{"formula": "InZrSc₂ (100)", "sg": "No. 139", "case": "slab thickness = 13.1 Å", "xc": "LDA", "average DOS within approximately ±0.2 eV of the Fermi level [states/eV per atom]": 1.619}
{"formula": "Ag₃Mg", "sg": "No. 194", "xc": "PBEsol", "average DOS within approximately ±0.2 eV of the Fermi level [states/eV per atom]": 0.265}